Simulation summary

rutile MnF2 in P42/mnm | r2SCAN+U | nearest neighbours (Mn–F) 2.11 Å
Ni2FePdO6 in R3 | r²SCAN | nearest neighbours (Fe–O) 1.91 Å | nearest neighbours (Ni–O) 1.94 Å | nearest neighbours (Pd–O) 2.01 Å
Sr3Mn2WO9 in P-3m1 | r²SCAN | nearest neighbours (W–O) 1.91 Å | nearest neighbours (Mn–O) 1.93 Å | nearest neighbours (Sr–O) 2.68 Å
CrTeBr in P3m1 | r2SCAN+rVV10 | nearest neighbours (Cr–Br) 2.65 Å | nearest neighbours (Cr–Te) 2.68 Å
BaSrCuSi in R3m | r2SCAN+rVV10 | nearest neighbours (Cu–Si) 2.46 Å | nearest neighbours (Sr–Cu) 3.19 Å | nearest neighbours (Ba–Si) 3.32 Å
Nb2GaC MAX phase in P63/mmc | r²SCAN | nearest neighbours (Nb–C) 2.18 Å | nearest neighbours (Nb–Ga) 2.83 Å
CaO2 in Pna21 | r²SCAN | nearest neighbours (O–O) 1.49 Å | nearest neighbours (Ca–O) 2.36 Å
Sc2W3O12 in Pbcn | r²SCAN | nearest neighbours (W–O) 1.77 Å | nearest neighbours (Sc–O) 2.07 Å